{"compound": "Y₂AuGe", "space_group": "No. 38", "method": "HSE", "remark": "without LO-TO splitting", "top optical phonon [cm-1]": 181}